crystal; space group; system; theory; remark; result; lab value
HfLi4S4; No. 121; -; DFT (PBEsol); -; effective mass of electrons 0.68 mₑ; -
PtCu4Co2Mn; No. 42; -; MACE-MPA-0 (machine-learned potential); without LO-TO splitting; highest-frequency Γ mode without LO–TO splitting 259 cm⁻¹; -
KAs4N3O6; No. 191; -; HSE06+D3(BJ); -; "strong-absorption onset (α = 10 μm⁻¹) 4.979 eV; R(589 nm) 10.05 %; n(589 nm) 1.928; Im(ñ) at 589 nm 0.000; n(193 nm) 2.349; Im(ñ) at 193 nm 0.999"; -
BiSnInAg3; No. 146; -; r2SCAN+rVV10; doubtful; electronic density of states near the Fermi level (within about 0.2 eV) 0.285 states/eV per atom; -
Hf7Cd2O16; No. 148; -; r2SCAN meta-GGA; -; "density 9.519 g/cc; average nearest-neighbor distance 2.075 Å; cell parameter a 6.299 Å; lattice parameter c 26.36 Å; mean distance d_avg of the 8 nearest atoms from the Cd site 2.523 Å"; -
Ag3K2CsC6; No. 12; -; r2SCAN meta-GGA; -; E_f 0.3 eV per atom; -
Fe6Co2MnNi; P4mm; -; PBEsol+SOC; -; "electronic density of states near the Fermi level (within about 0.2 eV) 1.023 states/eV per atom; largest local spin magnetic moment μ_spin 2.695 μ_B; maximum magnitude of the site-projected orbital moment 0.067 μ_B"; -
Ga3AgBa; No. 107; -; DFT (PBEsol); -; "cell parameter a 4.496 Å; lattice parameter c 11.01 Å; density 6.784 g/cc; average nearest-neighbor distance 2.799 Å"; -
TiGa4O8; No. 12; -; SG4; -; atomic volume 11 Å³/atom; -
Ni6MnCr; No. 123; -; TPSS; -; "electronic density of states near the Fermi level (within about 0.2 eV) 1.092 states/eV per atom; spin polarization P close to the Fermi level 19.83 %; largest local spin magnetic moment μ_spin 3.323 μ_B"; -
PuAl3; Pm-3m; -; r2SCAN meta-GGA; -; atomic volume 19 Å³/atom; -
PbS; Cmcm; at 8 GPa; rev-vdW-DF2; -; "m_h* (harmonic average over directions) 0.163 mₑ; 50th-percentile optical transition energy 2.930 eV"; PbS (halite, Fm-3m) at ambient pressure: hole mass = 0.1 m_e (density-of-states)
Zn2SnCuO4; No. 44; under 2 GPa pressure; PBEsol+DMFT; -; "max. long-lived d moment (PM state) 0.847 μ_B; maximum equal-time d-shell moment 0.944 μ_B"; -
HfTa3O8; No. 121; in the Ta3TiO8 lattice; r2SCAN+D3(BJ)-ATM; -; electronic density of states near the Fermi level (within about 0.4 eV) 0.924 states/eV per atom; -
MoZr3Se6; No. 148; -; N12; -; atomic volume 21 Å³/atom; -
Al3PtRu2; No. 65; -; r2SCAN+rVV10; doubtful: the average over energy may be far from the value at the Fermi level itself, and can even change the other way; electronic density of states near the Fermi level (within about 0.2 eV) 0.228 states/eV per atom; -